DFT results

Crystal; Space group; System; Theory; Remark; Result; experiment
Ba1 Ce4 Y4; I4/mmm; -; GGA-PBEsol; -; "C33 48.74 GPa; C44 35.03 GPa; ν (Hill average) 0.244; speed of sound (longitudinal, polycrystalline) 3.095 km/s; vt (polycrystal) 1.800 km/s; Debye temperature (elastic) 191.1 K"; -
Co3 Mn1 Sc2; P-3m1; -; PET-OMat-S (machine-learned potential); -; E_f -0.23 eV atom⁻¹; -
beta-tungsten diphosphide; -; sheared by +2.4% between the [100] and [001] axes; PET-MAD-S 1.6 (machine-learned potential); -; "E(ε) − E(0) 3.959 meV per atom; shear component of the stress tensor 3.586 GPa"; -
Mn1 Mo1 Ni2; I4/mmm; -; MACE-MPA-0 (machine-learned potential); -; E_f -0.05 eV atom⁻¹; -
Se10 Sn3 Zr2; C2/m; -; r2SCAN+D3(BJ); -; "shortest Zr nearest-neighbour distance 2.642 Å; longest Zr bond length in the first coordination shell 2.779 Å"; -
Sr2Pt3AuGa4; P-4m2; -; optB86b-vdW; -; density of states N(E) averaged over approximately EF ± 0.2 eV 0.494 states/eV per atom; -
Cd4 Sn1 Te5; R3m; -; SevenNet-l3i5+D3(BJ) (machine-learned potential); -; atomic volume 36.4 Å³/atom; -
kyanite (Al2SiO5); P-1; -; HSEsol; -; calculated lowest direct band-gap energy E_dir 7.726 eV; band gap = 9.4 eV (kyanite, 300 K, normal-incidence specular reflectance)
K1 La1 O6 Ti2; Amm2; relaxed from the Cm phase; GGA-PBEsol; -; E_f -3.19 eV atom⁻¹; -
ordered Ta0.25Nb0.75As; Cm; -; r²SCAN; -; atomic volume 17.5 Å³/atom; -
Fr2 Li1 Na1 Te2; P-4m2; -; r²SCAN; -; hole conductivity effective mass (directional harmonic mean) 0.858 mₑ; -
HfFeBC; P4/nmm; +4.5% biaxial strain in the (001) plane; PET-OMat-S (machine-learned potential); not the ground state; "E(ε) − E(0) 57.60 meV per atom; ⟨σ∥⟩ (tension positive) 17.80 GPa"; -
Sc8AsP5S2; Immm; -; HSEsol; -; density of states N(E) averaged over approximately EF ± 0.4 eV 0.191 states/eV per atom; -
Al1 Hf5 Rh4; P4/mmm; at 3 GPa; r²SCAN; -; atomic volume 17.1 Å³/atom; -
SiP2O6F2; P-3; -; HSE06+D3; -; "length of lattice vector a 4.750 Å; c-axis length 6.547 Å; crystallographic density Dx 2.908 g/cc; average distance from each atom to its closest neighbor 1.531 Å; shortest Si nearest-neighbour distance 1.758 Å; longest Si bond length in the first coordination shell 1.758 Å"; -
F6 Na3 Sb1; R3; -; MS-PBEl; -; hole conductivity effective mass (directional harmonic mean) 5.767 mₑ; -
Ag1 Ga3 Sr1; I4mm; -; PET-OMat-S (machine-learned potential); without LO-TO splitting; highest Γ-point phonon frequency 170 cm⁻¹; -
Pt3 Se6 Te2 V1; P3m1; under uniaxial strain of -1% in the [11-20] direction; r2SCAN+D3(BJ); -; strain averaged over the two transverse directions 0.479 %; -
RbMnS2; I-4m2; -; GGA-PBEsol; "not the ground state; without LO-TO splitting"; highest Γ-point phonon frequency 318 cm⁻¹; -
Cr1 N5 Zr4; R-3m; -; PET-OMat-S (machine-learned potential); -; atomic volume 11.4 Å³/atom; -
C18H12N2Te2; C2; -; HSEsol; -; "calculated lowest direct band-gap energy E_dir 3.174 eV; hole conductivity effective mass (directional harmonic mean) 2.382 mₑ"; -
TiRhPtCu; Pmmm; at 6 GPa; GGA-PBEsol; -; "density of states N(E) averaged over approximately EF ± 0.2 eV 0.205 states/eV per atom; average Fermi velocity 4.169 10⁵ m/s"; -
WTiS4; P-6m2; -; HSE06+D3(BJ); doubtful: it includes the strain energy of another functional's geometry; E_f -1.16 eV atom⁻¹; -
Al2 As3 B4 P1 Sb2; Cm; under uniaxial strain of -3% in the [010] direction; GGA-PBEsol; -; "E(ε) − E(0) 9.383 meV per atom; tension-positive uniaxial stress -5.760 GPa"; -
Ag2 Al1 Ti1; Fm-3m; -; HSE; -; "C44 77.73 GPa; ν (Hill average) 0.380"; -
Cd1 Se1 Te2 Zn2; P3m1; -; HSE; -; calculated lowest direct band-gap energy E_dir 1.025 eV; -
SnS (stannous sulfide); P21/m; +2% (001) biaxial strain; rev-vdW-DF2; -; calculated energy gap 0.69 eV; unstrained SnS (orthorhombic, Pnma): band gap = 1.08 eV
Pb3 S2 Se4 Zn3; Cm; -; mBJ; -; calculated energy gap 1.79 eV; -
C14H20CuF12N2O2; P2/c; at 1.5 GPa; PBEsol+SOC; -; "largest local spin magnetic moment μ_spin 0.526 Bohr magnetons; maximum on-site orbital magnetic moment (absolute value) 0.020 Bohr magnetons"; -
Ir1 Mo2 Pt5; Amm2; -1% (001) biaxial strain; SOGGA; -; "density of states N(E) averaged over approximately EF ± 0.2 eV 0.858 states/eV per atom; E(ε) − E(0) 5.279 meV per atom; ⟨σ∥⟩ (tension positive) -5.673 GPa"; -
Nb1 Si1 Zr1; P-62m; -; PBEsol+DMFT; -; "largest local d moment surviving at long times in the paramagnet 0.203 Bohr magnetons; largest unscreened (instantaneous) d-shell local moment 1.761 Bohr magnetons; mass enhancement factor 1.116"; -
Pb2H2Cl4; P21/c; -; rVV10; -; softest optical mode frequency at q = 0 (negative if unstable) 26.04 cm⁻¹; -